First-principles data

slab model of the orthorhombic Pca21 HfO2 (010) surface (free-standing, 6 cation layers), polarization along c, HF adsorbed on both sides, 1 per side per 26 Å² surface cell
functional: HSE06 on r²SCAN+rVV10 geometries
remark: not checked against measurements
surface energy (mean of both faces, relative to the crystal and free HF at 0 K): 0.52 J m-2
formation energy relative to monoclinic P21/c bulk and gas-phase HF at 0 K: 214.5 meV per cation
parent bulk phase energy with the monoclinic (P21/c) bulk set to zero: 72.4 meV per cation
ΔE_ads per HF vs. the bare slab (exothermic if negative): -2.315 eV